Within DFT-r2SCAN, PtAl2 (space group Fm-3m) (fluorite-type structure, in shear on (001) along [110], other stresses relaxed) (remark: past the first instability in r2SCAN) is found to have a stored elastic energy under 31.5% shear deformation of 213.1 meV atom⁻¹, a stored elastic energy under 35% shear deformation of 260.8 meV atom⁻¹, a stored elastic energy under 38.5% shear deformation of 316.9 meV atom⁻¹, a stored elastic energy under 42% shear deformation of 380.5 meV atom⁻¹ and a stored elastic energy under 42.9% shear deformation of 396.7 meV atom⁻¹. TiSi2 (space group P6222) (C40 structure, in shear on (0001) along [-12-10], other stresses relaxed) was studied in DFT-r2SCAN, where its stored elastic energy under 21% shear deformation equals 159.9 meV atom⁻¹ and its stored elastic energy under 24.5% shear deformation equals 208.2 meV atom⁻¹. V (space group Im-3m) (in tension along [111], other stresses relaxed) was studied in DFT-r2SCAN, where its stored elastic energy at 1% elongation equals 0.3 meV atom⁻¹, its stored elastic energy at 2.5% elongation equals 1.5 meV atom⁻¹, its stored elastic energy at 5% elongation equals 6.9 meV atom⁻¹, its stored elastic energy at 5.6% elongation equals 8.8 meV atom⁻¹, its stored elastic energy at 6.2% elongation equals 10.6 meV atom⁻¹ and its stored elastic energy at 6.9% elongation equals 12.4 meV atom⁻¹. ZrN (space group Fm-3m) (stretched along [111], otherwise unconstrained) was studied in DFT-r2SCAN (remark: past the first instability in r2SCAN), where its stored elastic energy at 50% elongation equals 2210.3 meV atom⁻¹. Within DFT-r2SCAN, BeO (space group P6_3mc) (wurtzite, uniaxial tension along [0001], all other stress components relaxed) is found to have a stored elastic energy at 11.2% elongation of 97.0 meV atom⁻¹ and a stored elastic energy at 12.5% elongation of 111.7 meV atom⁻¹. Hf (space group P6_3/mmc) (stretched along [2-1-10], otherwise unconstrained) was studied in DFT-r2SCAN, where its stored elastic energy at 1% elongation equals 1.1 meV atom⁻¹, its stored elastic energy at 2.5% elongation equals 6.3 meV atom⁻¹, its stored elastic energy at 5% elongation equals 23.0 meV atom⁻¹, its stored elastic energy at 6.2% elongation equals 33.9 meV atom⁻¹, its stored elastic energy at 6.9% elongation equals 40.2 meV atom⁻¹ and its stored elastic energy at 7.5% elongation equals 45.3 meV atom⁻¹. Within DFT-r2SCAN, TaAl3 (space group I4/mmm) (D022 structure, in tension along [100], other stresses relaxed) is found to have a stored elastic energy at 1% elongation of 1.1 meV atom⁻¹, a stored elastic energy at 2.5% elongation of 6.8 meV atom⁻¹, a stored elastic energy at 5% elongation of 26.6 meV atom⁻¹, a stored elastic energy at 7.5% elongation of 58.2 meV atom⁻¹, a stored elastic energy at 10% elongation of 99.5 meV atom⁻¹ and a stored elastic energy at 12.5% elongation of 148.4 meV atom⁻¹. Within DFT-r2SCAN, NbC (space group Fm-3m) (in tension along [111], other stresses relaxed) is found to have a stored elastic energy at 1% elongation of 1.6 meV atom⁻¹, a stored elastic energy at 2.5% elongation of 9.9 meV atom⁻¹, a stored elastic energy at 5% elongation of 38.9 meV atom⁻¹, a stored elastic energy at 7.5% elongation of 85.3 meV atom⁻¹ and a stored elastic energy at 10% elongation of 147.9 meV atom⁻¹.